Simulation summary

Formula & Symmetry & Functional & Result \\
\hline
tetragonal CuO₄Tm₂ & I4/mmm & DFT (r2SCAN) & mass per unit volume 9.41 g cm⁻³; formation energy with respect to competing phases 54 meV atom⁻¹ \\
tetragonal CaNiP₂Pd & I4̄m2 & DFT (r2SCAN) & formation energy from the elements -0.9 eV/atom \\
cubic S₄Sr₃Yb & Pm3̄m & DFT (r2SCAN) & mass per unit volume 4.46 g cm⁻³; formation energy with respect to competing phases 47 meV atom⁻¹; E_coh 4.82 eV/atom \\
cubic PoReS & F4̄3m & DFT (r2SCAN) & theoretical band gap 0.0 eV \\